Calculated properties

According to HSE06 on r²SCAN geometries, substitutional Cl on the C site at the C-core vacancy-type Frank partial in SiC (space group P63mc, No. 186) (4H polytype, b = 1/4[0001], ξ along ⟨11-20⟩, faulted (0001) plane, lowest-energy core among those searched, 12.3 Å line length per defect) (remark: the same calculation in r2SCAN missed its lab check in Si) has a defect–dislocation interaction energy at E_F = E_g/2 above the VBM, attraction counted as positive, charge 0 at the core and +3 in bulk of 3.12 eV, a segregation energy to the dislocation for charge state +1, sign chosen so that positive means attraction of 3.69 eV and a segregation energy to the dislocation for charge state 0, sign chosen so that positive means attraction of 5.01 eV.

At the HSE06 on r²SCAN geometries level, He interstitial at the Lomer dislocation in C (space group Fd-3m, No. 227) (Burgers vector 1/2⟨110⟩, line along ⟨110⟩, glide plane (001), core structure: 5/7 ring, one defect per 10.1 Å of line) (remark: the same calculation in r2SCAN missed its lab check in Si; the crystal between the cell's cores is strongly sheared) shows a segregation energy to the dislocation with E_F at VBM + 0.03 eV, sign chosen so that positive means attraction of 3.42 eV and a segregation energy to the dislocation with E_F at VBM + 4.49 eV, sign chosen so that positive means attraction of 3.90 eV.

According to HSE06 on r²SCAN geometries, Ge substituting for As at the Ga core of a 30° Shockley partial in GaAs (space group F-43m, No. 216) (Burgers vector 1/6⟨112⟩, line along ⟨110⟩, glide plane (111), core structure: glide set, with its core atoms paired along the line, one defect per 16.0 Å of line) (remark: the same calculation in r2SCAN missed its lab check in Si; only the best place tried, as it's hardly bound or is repelled; includes the potential of a charged line, which depends on the cell) has a defect–dislocation interaction energy at E_F = E_g/2 above the VBM, attraction counted as positive, charge +1 at the core and -1 in bulk of 0.07 eV.

According to HSE06 on r²SCAN geometries, Zr substituting for Si at the 90° Shockley partial in Si (space group Fd-3m, No. 227) (Burgers vector 1/6⟨112⟩, line along ⟨110⟩, glide plane (111), core structure: glide set, with the single-period reconstruction, one defect per 15.4 Å of line) (remark: the same calculation in r2SCAN missed its lab check) has a segregation energy to the dislocation for charge state 0, sign chosen so that positive means attraction of 2.05 eV.